Calculated properties

Formula; System; Method; Remark; Dissociation energy at 0 K [eV]
gas-phase dissociation GaMe(NiPr2)⁺ → GaMe + NiPr2⁺ (rearranged); -; ωB97M-V//ωB97X-D3(BJ); not checked against measurements; 0.58
gas-phase dissociation TePhCl⁺ → TePh⁺ + Cl; -; ωB97M-V//ωB97X-D3(BJ); not checked against measurements; 2.59
gas-phase dissociation BMe2Ph⁻ → BMePh + CH3⁻; -; ωB97M-V//ωB97X-D3(BJ); "not checked against measurements; more diffuse functions might bind the anion more"; 4.48
gas-phase dissociation IrCp(CO)(NCMe)⁻ → IrCp(CO)⁻ + MeCN; NCMe: acetonitrile; ωB97M-V//ωB97X-D3(BJ); "not checked against measurements; the ion may have a lower form"; 0.68
gas-phase dissociation Ni(OH)(dmamp)⁻ → Ni(OH)⁻ + dmamp; dmamp: 1-dimethylamino-2-methyl-2-propoxo; ωB97M-V//ωB97X-D3(BJ); "not checked against measurements; a ground state's spin is unsure"; 4.08
gas-phase dissociation Zr(GeH3)(NMe2)3⁺ → Zr(NMe2)3 + GeH3⁺; -; ωB97M-V//ωB97X-D3(BJ); not checked against measurements; 3.44
the gas-phase dissociation BMe3(PMe3)⁺ → BMe2(PMe3)⁺ + CH3; -; ωB97M-V//ωB97X-D3(BJ); not checked against measurements; 0.25
the gas-phase dissociation NbF4(OiPr)⁻ → NbF3(OiPr) + F⁻; -; ωB97M-V//ωB97X-D3(BJ); not checked against measurements; 3.59